thermal ALD of Ir on Ir(111) from Ir(C2H4)2(acac), then O2, then NH3 (doses: 10 Pa for 2 s then 100 Pa for 10 s then 100 Pa for 10 s, with 5 s purges, acac: acetylacetonate) was studied in a mean-field microkinetic model on rev-vdW-DF2 (worse than guessing on published processes) (remark: this model missed its lab check; the model has no sink for the precursor's carbon, so any that stays limits growth; no growth of Ir, with solid C favoured; that may be false, as this functional puts deposition too far uphill; not yet steady), where its net Ir loading per cycle at T = 100 °C equals 0.0099 atoms/nm².